First-principles data

## Nb₃P in P4₂/n
DFT-r2SCAN results
intraband plasma frequency: 1.99 eV
rms Fermi velocity ⟨v_F²⟩^(1/2): 1.98 ×10⁵ m/s
bulk resistivity × electron mean free path: 26.7 ×10⁻¹⁶ Ω m²
minimum plasma frequency: 1.96 eV
maximum Drude plasma frequency: 2.05 eV
best-axis ρλ: 26.4 ×10⁻¹⁶ Ω m²

## Ba₂Pd₃In₄Sn in P-4m2
DFT-r2SCAN results
Vzz at the Ba nucleus: 2.96 ×10²¹ V/m²
Ba-site field-gradient asymmetry parameter: 0.77
magnitude of e²qQ/h at the Ba site: 16.9 MHz
Ba NQR frequency ν_NQR (highest line): 9.24 MHz
Vzz at the Sn nucleus: -13.7 ×10²¹ V/m²
Sn-site field-gradient asymmetry parameter: 0.00

## Cu₅Ga in P-62m
DFT-r2SCAN results
Cu 3d orbital occupancy per atom: 9.8
centroid of the occupied Cu 3d PDOS (EF = 0): -3.28 eV
Ga 4s orbital occupancy per atom: 1.3
centroid of the occupied Ga 4s PDOS (EF = 0): -7.44 eV
Ga 4p orbital occupancy per atom: 3.0
centroid of the occupied Ga 4p PDOS (EF = 0): -4.09 eV

## Sc₃Fe₂Ga₆ in Pnma
DFT-r2SCAN results
intraband plasma frequency: 0.96 eV
rms Fermi velocity ⟨v_F²⟩^(1/2): 1.14 ×10⁵ m/s
bulk resistivity × electron mean free path: 66.7 ×10⁻¹⁶ Ω m²
minimum plasma frequency: 0.92 eV
maximum Drude plasma frequency: 0.99 eV
best-axis ρλ: 63.2 ×10⁻¹⁶ Ω m²

## C₁₀H₁₂N₄O₅S₂Zn in C2/c
r²SCAN+rVV10 results
electron effective mass in a direction tilted 6 degrees from the c axis: 1.7 m_0
me* at 6° from the (100) plane normal: 4.3 m_0
electron effective mass along [010]: 7.2 m_0

## hexagonal MnFeP
DFT-r2SCAN results
distance between the nearest iron and phosphorus atoms: 2.25 Å
distance between the nearest manganese and phosphorus atoms: 2.45 Å

## La₂PdPt in P2₁/m
DFT-r2SCAN results
ρλ along the worst axis: 17.2 ×10⁻¹⁶ Ω m²

## CrSnMoO6 in P42nm
r²SCAN+U shifted to the HSE06 gap results
theoretical absorption threshold measured from the band-gap energy: 0.03 eV
E_onset (direct absorption, α = 10/μm): 2.54 eV
direct contribution to the absorption coefficient at 589 nm: 4.3 per μm
η_max of an ideal 0.5 μm thick solar cell (direct transitions only): 24.6 %

## RbTl₂PuF₆ in P2₁/c
DFT-r2SCAN results
electron effective mass at 14° from c*: 0.84 m_0
electron effective mass along [010]: 1.7 m_0
electron m* at 14° relative to the a axis: 1.8 m_0

## Ba(O₂)F₃ in P-1
DFT-HSE06 results
theoretical minimum direct band gap: 2.68 eV

## Ni₅Cu in Amm2
DFT-r2SCAN results
intraband plasma frequency: 6.09 eV
rms Fermi velocity ⟨v_F²⟩^(1/2): 3.51 ×10⁵ m/s
bulk resistivity × electron mean free path: 6.58 ×10⁻¹⁶ Ω m²
minimum plasma frequency: 5.73 eV
maximum Drude plasma frequency: 6.73 eV
best-axis ρλ: 5.02 ×10⁻¹⁶ Ω m²

## YScMg in I4mm
DFT-r2SCAN results
stiffness coefficient c11: 75.9 GPa
stiffness coefficient c12: 23.5 GPa
stiffness coefficient c13: 42.1 GPa
stiffness coefficient c33: 51.6 GPa
stiffness coefficient c44: 49.7 GPa
stiffness coefficient c66: 28.2 GPa